DFT results

HSE06 (relaxed in HSE06) gives an O vacancy in amorphous In-Ga-Sn oxide (In:Ga:Sn = 4:1:1) (mean over sites) (remark: a learned potential made the glass; probably too shallow; leaves out levels buried in the valence band, so may be too shallow; some of its traps are shallow in r2SCAN, and may ionise in a larger cell) an E_KS − E_CBM for the filled defect level, q = 0 of -1.08 eV.